gaseous AlH(nBu), name: butylhydridoaluminium by binary-encounter-Bethe (BEB) theory on Hartree-Fock orbitals with an ωB97M-V threshold (remark: this method missed its lab check) → peak total electron-impact ionization cross section 14.7 Å²
InGaZnO4 (amorphous, surface OH: 6.9 nm⁻²), band of the antisymmetric Mo-O stretch of O bonded to Mo (one mode per cell) at the reacting site before the step O-H* + O-MoO2Cl* → (O)2MoO2* + HCl (earlier: MoO2Cl2 binds at O-H and loses Cl as HCl), lateral cell size 1.2 nm² by r2SCAN+rVV10 (remark: one small patch, and a learned potential made the glass) → mean length of the stretching bonds 1.708 Å, Cartesian force constant between the bond's two atoms (along the bond) 43.3 eV/Å²
reaction Si2H6* → 2 SiH3* on Si-terminated tetragonal MoSi2(112) precovered with 3.6 (Cp) per nm², simulation cell of 1.65 nm² in the surface plane by RPBE//rev-vdW-DF2 (remark: the layer rearranges into a higher form than its reference, and a lower one may exist; the barrier may be too high, as the path starts above the reactants' lowest state; the search may have missed a lower arrangement of the layer) → reverse activation barrier from the separately adsorbed products 1.93 eV
rhombohedral Sb2Te3 (R-3m), interstitial Ni, with the pure elements as reservoirs by r2SCAN+rVV10 with HSE06 band edges (remark: an unsure finite-size correction; a lower state may be missing; not checked against measurements) → formation energy with Fermi level in mid gap 0.75 eV, most stable charge with Fermi level in mid gap 0.00 e
a Si dangling bond (backed by two Si and one Ge) near the interface of SiO2 on Si0.5Ge0.5(001) strained to Si, 0.8 Å into the Si0.5Ge0.5 from interface 2, total charge 0, reaction: Si• + HCl → Si-Cl + H by r2SCAN + transition-state theory with a kT/h prefactor (remark: one path at one site in one model; a route with other bond changes is lower; the released atom ends up bonded, not free; more than one step, with one saddle converged; not checked against measurements) → log10 of the zero-point-corrected forward rate per second (at 125 °C) 9.2, log10 of the zero-point-corrected forward rate per second (at 400 °C) 10.9, log10 of the zero-point-corrected reverse rate per second (at 125 °C) -3.5, log10 of the zero-point-corrected reverse rate per second (at 400 °C) 3.4
Si substituting for Ir at the coincidence interface of IrAl(110) with Ta-terminated WC-type TaN(0001), one solute atom per 1.14 nm², with TaN strained -0.4% and -4.2% to fit a 9:16 surface-cell match at 5.9° rotation by DFT (r2SCAN) (remark: not checked against measurements; an idealized interface, with no sites tried inside the TaN) → segregation energy from a substitutional site in bulk IrAl (negative if bound) (most stable site) -1.51 eV
gas-phase ligand exchange Co(tmeda)Cl2 + SiH2I2 → Co(tmeda)ClI + SiH2ClI, tmeda: tetramethylethylenediamine by transition-state theory with Eckart tunneling on ωB97M-V//ωB97X-D3(BJ) (remark: not checked against measurements) → log10 of the reaction probability per collision (100 °C, high-pressure limit) -13.2, log10 of the reaction probability per collision (200 °C, high-pressure limit) -11.9, log10 of the reaction probability per collision (300 °C, high-pressure limit) -11.0, log10 of the reaction probability per collision (400 °C, high-pressure limit) -10.4
m-hafnium oxide, C(O)-Li(i) associate, charge 0, spin 1/2, on the O site with 4 Hf at a mean 2.20 Å, about C1 symmetry, nucleus: O with 3 Hf at 2.04 to 2.15 Å, 2.9 Å from the atom with the most spin by PBEsol on HSE06 geometries → isotropic ¹⁷O hyperfine coupling a -7.50 MHz, axial ¹⁷O hyperfine coupling b (A∥ = a + 2b) -5.13 MHz, net spin on the atom (in its Voronoi cell) 0.035 electrons
clean (110)-oriented NiAl surface, Cl atom (bonded to Nb) of intact adsorbed NbCl5, surface coverage 1.08 nm⁻² by r2SCAN+rVV10 → bond length Cl-Nb 2.34 Å, height above the adsorbate-free surface's top heavy atom 4.6 Å
amorphous Ga-Zn mixed oxide with a molar Ga-to-Zn ratio of 1:2, O atom (bonded to 2 Ga and 2 Zn; 3.83 Å from the defect) at an O vacancy (charge +2; the missing O was bonded to 1 Ga and 2 Zn; nearest metals Zn at 1.7 Å, Ga at 2.6 Å, Zn at 3.1 Å, Zn at 3.2 Å and Ga at 3.3 Å) by LAK on r2SCAN geometries (remark: such values missed their lab check; a learned potential made the glass) → quadrupole coupling C_Q of ¹⁷O -3.75 MHz
amorphous In-Ga-Zn oxide (In:Ga:Zn = 2:1:2), Zn atom (bonded to 4 O; 3.60 Å from the defect) at an O vacancy holding one H (charge -1; as H on metal; the missing O was bonded to 2 In and 1 Ga; nearest metals Ga at 1.6 Å, In at 1.6 Å, In at 2.8 Å, Ga at 3.2 Å and Zn at 3.5 Å) by LAK on r2SCAN geometries (remark: such values missed their lab check; a learned potential made the glass; it may ionize in a larger cell; metals trap two of the electrons, and in HSE06 such forms are almost never as stable as charge +1) → quadrupole coupling C_Q of ⁶⁷Zn -19.8 MHz
amorphous InGaZnO_x (In/Ga/Zn molar ratio 3/1/1), Zn atom (bonded to 4 O; 3.33 Å from the defect) at an O vacancy holding one H (charge -1; as H on metal; the missing O was bonded to 4 In; nearest metals In at 2.1 Å, In at 2.1 Å, In at 2.5 Å, In at 2.6 Å and In at 2.8 Å) by LAK on r2SCAN geometries (remark: such values missed their lab check; a learned potential made the glass; it may ionize in a larger cell; metals trap two of the electrons, and in HSE06 such forms are almost never as stable as charge +1) → quadrupole coupling C_Q of ⁶⁷Zn 15.8 MHz